Formula	Symmetry	Case	Theory	Remark	Result
Al3Mg2O8Sc	R-3m, rhombohedral	-	rigid-ion Morse (force field)	-	compression modulus 195 GPa
CLi	Immm, orthorhombic	ε_[001] = +1.5%, uniaxial	PET-MAD-S 1.6 (machine-learned potential)	-	E(ε) − E(0) 0.624 meV per atom; stress along the uniaxial loading direction (positive for tension) 1.174 GPa
orthorhombic CaCl2	Pnnm	-	r²SCAN	-	orientationally averaged effective hole mass (harmonic average) 3.144 mₑ
nickel trialuminide (NiAl3)	R-3m, rhombohedral	-	PET-OMat-S (machine-learned potential)	-	mean atomic volume 14 Å^3/atom
As2Ga3P	P3m1, trigonal	-	MACE-MPA-0 (machine-learned potential)	-	compression modulus 71 GPa
Fe2NiO3	C2/m, monoclinic	-	r²SCAN	-	net magnetization 0.0 μB per atom
TaVSe5	Pm	at 1 GPa	PBEsol	-	distance from Se to its farthest first-shell neighbor 2.494 Å; volumetric change -5.287 %
Ge2BiSbTe5	Cm	-	HSE06	doubtful: the gap is so narrow that the bands may be crossed or inverted	calculated lowest direct band-gap energy E_dir 0.405 eV
AlAsIn2N2	P3m1, trigonal	-	LDA	-	DOS near E_F (about ±0.2 eV) 0.222 states/eV per atom
ordered Sc0.5Ga0.5N	R-3m, rhombohedral	-	PET-OMAD-S (machine-learned potential)	-	G_H 97.45 GPa; Hill-averaged Young's modulus 254.6 GPa; C11 424.5 GPa; C12 143.2 GPa; C13 106.8 GPa; C33 412.9 GPa
AgAs2CuMn2	Pm, monoclinic	ε_[100] = -1.5%, uniaxial	LDA	-	net magnetization 0.0 μB per atom
Al3PAsSb	P3m1	-	LAK	-	m_e* 0.38 mₑ
Hg2S3SeZn2	P3m1, trigonal	(11-20) in-plane biaxial strain of +2.4%, no out-of-plane cell relaxation	PBE	-	mean NN distance 2.486 Å; shortest bond length from Zn to its first coordination sphere 2.376 Å; distance from Zn to its farthest first-shell neighbor 2.545 Å
CoNi	P4/mmm	+1.5% biaxial strain in the (001) plane	MACE-MPA-0 (machine-learned potential)	-	mean atomic volume 11 Å^3/atom
AlSn2	I4/mmm, tetragonal	-	PBE	-	mean atomic volume 24 Å^3/atom
MgTe3Zn2	P-4m2, tetragonal	shear strain of +2.25% between the [100] and [001] directions	GLLB-SC	-	calculated electronic band gap 2.5 eV